| Formula | Method | Remark | Thermochemical reaction threshold ΔE(0 K) [eV] |
|---|---|---|---|
| dissociative electron ionisation of an isolated CoFCl molecule into CoF⁺, atomic chlorine and 2 outgoing electrons | r2SCAN-D4//ωB97X-D3(BJ) | not checked against measurements | 13.12 |